GW (G0W0@HSE06) run on Cd2P2O7 [#12] finished: theoretical minimum direct band gap = 6.776 eV
TPSSh run on ScAgTe2 [#164] finished: theoretical minimum direct band gap = 1.473 eV